Calculated properties

| Formula | Space group | Case | Method | Remark | Result |
|---|---|---|---|---|---|
| bare Ag(111) surface | - | ordered monolayer of the alkyne C12H5F17 (R-C≡CH → RCC* + ½ H2, R = 1H,1H,2H,2H-perfluorodecyl), 3.47 molecules per nm², 1 per cell | rev-vdW-DF2 | this kind of calculation missed its lab check | monolayer thickness (from the uncoated surface's top atom to the molecules', not counting H) 13.8 Å |
| H abstraction from adsorbed Hacac, leaving acac* and H*, on the (110) surface of Al/Ru-terminated RuAl | - | Hacac: acetylacetone (enol), acac: acetylacetonate | r2SCAN+rVV10//rev-vdW-DF2 | not checked against measurements; the slab's lower magnetic state isn't used | reaction energy (each species adsorbed separately) -0.97 eV |
| indium gallium zinc oxide (ZnInGaO$_{4}$) | R3m, #160 | vanadium substituting for Zn, ordered model, charge +3, no free-carrier scattering, averaged over directions | PBEsol (partly with r2SCAN force constants) + T-matrix and Boltzmann transport | the same calculation in r2SCAN missed its lab check on dopants that give free carriers; the defect's scattering is probably a little low; the real, disordered material conducts heat much less well | threshold defect concentration (lowering the lattice thermal conductivity at 300 K by 50%) 5.1e+20 cm⁻³ |
| rhombohedral lithium niobate | R3c, #161 | Mn substituting for Nb | r²SCAN | - | distance from the Mn atom to its nearest neighbour, O (charge +2) 1.64 Å; displacement of the Mn atom from the lattice site (charge +2) 0.03 Å; distance from the Mn atom to its nearest neighbour, O (charge +1) 1.68 Å; displacement of the Mn atom from the lattice site (charge +1) 0.04 Å; distance from the Mn atom to its nearest neighbour, O (charge -2) 1.87 Å; displacement of the Mn atom from the lattice site (charge -2) 0.07 Å |
| cobalt disilicide (CoSi$_{2}$) | Fm$\bar{3}$m, #225 | cleavage along a (111) plane doped with N at Si sites, fluorite-type structure, 2.05 N per nm² or 1 per 4 primitive cells of the plane, neutral cell, cut between atomic planes 1.53 Å apart, with Si outermost on both sides | RPBE on rescaled r2SCAN geometries | not checked against measurements; may be of another magnetic state | change in the rigid work of separation per N atom (from the pure crystal's) -0.04 eV; peak traction (in rigid separation, estimated at r2SCAN's peak opening) 25.8 GPa; relative change in the peak traction (from the pure crystal's, estimated at r2SCAN's peak opening) 2.7 % |
| purple plague (AuAl$_{2}$) | Fm$\bar{3}$m, #225 | Ni substituting for Al, rich limits set by the pure elements or spontaneous vacancies, ignoring other compounds | r²SCAN | not checked against measurements | solution energy (Au-rich, Ni from bulk Ni) 0.63 eV; solution energy (Al-rich, Ni from bulk Ni) 1.36 eV |
| (110) face of GaAs whose topmost Ga atoms each carry one OH and whose topmost As atoms each carry one H | - | band of the O-H stretch of OH bonded to Ga (4 modes per cell) at the reacting site before the step O-H* + SiMe3(NMe2) → O-SiMe3* + HNMe2, 1.4 nm² cell | rev-vdW-DF2 | - | mean length of the stretching bonds 0.974 Å |
| bare Ir(111) surface | - | ordered monolayer of the phosphonic acid C6H2F5O3P (R-PO(OH)2 → RPO3H* + ½ H2, R = pentafluorophenyl), 3.14 molecules per nm², 2 per cell | r2SCAN+rVV10 on rev-vdW-DF2 geometries | not checked against measurements | work function of the uncoated surface 5.64 eV |